Simulation summary

Compound, Space group, System, Theory, Result, experimental value
orthorhombic HfTaV2C4, #65, -, SevenNet-l3i5 (machine-learned potential), isotropic shear modulus μ (Hill approximation) 153.9 GPa; VRH Young's modulus 389.7 GPa; Hill-averaged Poisson ratio 0.266; vL (polycrystal) 6.980 km s⁻¹; vt (polycrystal) 3.943 km s⁻¹; Debye temperature derived from elastic moduli 592.9 K, -
monoclinic TlZrS2Cl, #11, -, PBEsol, volume per atom 25.7 Å^3/atom, -
orthorhombic CrB4, #71, +1.6% biaxial strain in the (001) plane, HSE06, lowest zone-center optical phonon frequency (negative if imaginary) 336.9 1/cm, -
tetragonal CaMgLi, #107, -, r²SCAN, volume per atom 27.7 Å^3/atom, -
trigonal In2ZrF6, #164, -3.6% biaxial strain in the (0001) plane, LDA, ΔE vs. the undeformed cell 7.223 meV atom⁻¹; average in-plane stress (tensile positive) -1.817 GPa, -
cubic ScPdAs, #216, -, PET-OMat-S (machine-learned potential), isotropic shear modulus μ (Hill approximation) 39.89 GPa; VRH Young's modulus 105.4 GPa; C11 127.6 GPa; C12 82.96 GPa; C44 58.82 GPa; Hill-averaged Poisson ratio 0.321, -
tetragonal LuScV2O8, #119, -, HISS, effective mass of electrons 1.06 m₀, -
cubic PtAg3, #221, +2% uniaxial strain along [001], EAM (force field), lowest zone-center optical phonon frequency (negative if imaginary) 94.78 1/cm, -
antiperovskite Mn4N, -, -, PBEsol+SOC, net magnetic moment μ 2.32 Bohr magnetons per atom, "saturation moment per atom 0.234 μB (ε, 77 K)"
tetragonal ZnCN2, #122, -0.5% uniaxial strain along [110], PBEsol, static k value 6.9, -
CdZn3S3Se, Pmm2, -, r2SCAN+D3(BJ), effective mass of electrons 0.17 m₀, -
L10 VPt, -, "+2% biaxial strain in the (001) plane, other dimensions held", r²SCAN, lowest zone-center optical phonon frequency (negative if imaginary) 157.2 1/cm, -